| Crystal | Space group | System | Method | Remark | Result |
|---|---|---|---|---|---|
| bare Mo(110) | - | reaction Mo(MeCp)(CO)2(NO) → O* + C8H7MoNO2* (Mo(MeCp)(CO)2(NO) = dicarbonyl(methylcyclopentadienyl)(nitrosyl)molybdenum) at a full inhibitor layer of acetylacetone (enol) (bound by Hacac → C5H7O2* + ½ H2; 3.3 per nm²), 1.54 nm² cell | optB88-vdW//r2SCAN+rVV10 | not checked against measurements; a higher saddle may lie on the way; the inhibitors move aside, over an unknown barrier | apparent barrier (transition state vs. separated reactants) 1.71 eV; ΔE‡ (from the adsorbed state) 2.48 eV; shift of the transition-state energy by the inhibitor, inhibited less uninhibited surface, each at its best site 7.69 eV |
| AlN(101̄0) with one NH₂ adsorbed at each top-layer Al site and one H at each top-layer N site | - | Si atom (in ClH2Si; bonded to 2 H and Cl, and to 2 N of the surface) of the adsorbed product of the step N-H* + SiH2Cl2 → N-SiH2Cl* + HCl, coverage 1.08 × 10¹⁴ cm⁻² | HSE06 ΔSCF on r2SCAN+rVV10 geometries | its lab check passed, but had no case like this; the product may have lower forms | silicon 2p3/2 ionisation energy referred to the adsorbate-free surface's vacuum level after calibration against a single measured line 105.19 eV |
| diamond cubic silicon | Fd3̄m | complex formed by a Pt substitutional and a Sn substitutional, spin state with total moment 1 μB for defect charge +1 and 0 μB for defect charge 0 | HISS | the spin is unsure; such barriers missed their lab check, and real ones can be far lower | Marcus barrier for conduction-band electron capture by the +1 charge state 0.90 eV; Marcus barrier for hole capture in charge state 0 0.12 eV |
| interstitial N at the coincidence interface of tetragonal MoSi2(110) with N-terminated WC-type TaN(0001) | - | one solute atom per 0.71 nm², matched at 4:9 surface cells, rotated by 0.1°, TaN strained by 2.8% and 2.5% | r2SCAN | this method missed its lab check; an idealized interface, with no sites tried inside the TaN; the fracture surfaces are metastable; the host has moments that may be an artifact | change in Griffith work of interfacial separation per solute atom (Rice-Wang, negative if embrittling), solute on the MoSi₂ fracture surface -0.49 eV; ΔW_sep/A, solute on the MoSi₂ fracture surface -0.11 J/m2 |
| protonolysis reaction SiH₃N(CH₃)₂(g) + N₂H₄(g) → SiH₃NHNH₂(g) + HN(CH₃)₂(g) | - | - | ωB97X-D3(BJ) | - | distance between the Si and N atoms of the reacting bond in the first reactant 1.72 Å; Mayer bond order of the reacting Si-N bond in the first reactant 1.11; Hirshfeld partial charge on the Si atom of the first reactant 0.34 e; second reactant's reacting H–N bond length 1.02 Å; Mayer bond order (MBO) of the reactive H–N bond in the second reactant 0.99 |
| zirconia | Pca2₁ | Co interstitial | r2SCAN with HSE06 band edges | a lower state may be missing; less sure for a partly filled d or f shell; the host's gap may be too narrow | (3+/2+) CTL above the VBM 1.94 eV; (3+/2+) CTL below the CBM 3.56 eV; (2+/+) CTL above the VBM 2.59 eV; (2+/+) CTL below the CBM 2.91 eV; (+/0) CTL above the VBM 3.81 eV; donor ionization energy (+/0) 1.69 eV |
| amorphous InGaZnO₄ | - | In atom (with a share of the trapped electrons; neighbours O at 2.08, 2.18, 2.21 and 2.27 Å; nearest metal Zn at 3.02 Å; 1.75 Å from the defect) at an O vacancy (charge 0; the missing O was bonded to 3 In; nearest metals In at 1.7 Å, In at 1.8 Å, In at 2.1 Å, Zn at 3.1 Å and In at 3.2 Å) | HSE06 on r2SCAN geometries | such values missed their lab check, which had only other elements; a learned potential made the glass | C_Q(¹¹⁵In) 366 MHz; electric field gradient asymmetry parameter 0.72 |
| monoclinic hafnium oxide | - | complex formed by N at the O position and a H interstitial, charge +1, spin 1/2, on the O site with 3 Hf at a mean 2.08 Å, about C1 symmetry, nucleus: O with 3 Hf at 2.05 to 2.16 Å, 2.5 Å from the atom with the most spin | PBEsol on HSE06 geometries | this charge is never the stable one; the sign means little, as η is near 1 | CQ(¹⁷O) 1.25 MHz |
| unpassivated Rh(111) surface | - | reaction F* + H* → HF (ligand's removal by adsorbed hydrogen; following HF → F* + H*), A = 0.99 nm² per surface cell | r2SCAN+rVV10 | r2SCAN+rVV10's magnetism here may be an artefact | QTAIM (Bader) charge of the reacting F atom at the transition state -0.62 e; QTAIM (Bader) charge of the reacting H atom at the transition state 0.24 e |
| zincblende GeSi | F4̄3m | complex formed by C at the Si position and a H interstitial, an ordered alloy, charge 0, spin 1/2, about C3v symmetry, nucleus: Ge with 1 H at 2.16 Å and 3 Si at 2.35 Å, with the most spin | HSE06 | the isotropic part lacks core polarization | ⁷³Ge Fermi contact hyperfine interaction -46.1 MHz; b(⁷³Ge) (hyperfine tensor with A∥ = a + 2b) -27.2 MHz |
| W(110) + (2×1)-O(3-fold hollow) at θ = 1/2 | - | reaction Hf(NMe2)4 → Hf(NMe2)3* + NMe2* (Hf(NMe2)4 = tetrakis(dimethylamido)hafnium), A = 1.13 nm² per cell | optB88-vdW//r2SCAN+rVV10 | not checked against measurements | ΔE, separated reactants → adsorbed products -2.83 eV |
| bare TiN(100) | - | reaction MeSH → CH3S* + H* (by C-H scission, with the H going to the surface's N; MeSH = methanethiol), 1.16 nm² cell | r2SCAN+rVV10 | this method missed its lab check on barriers | ΔE‡ (from the adsorbed state) 1.23 eV; apparent barrier (transition state vs. separated reactants) 0.43 eV |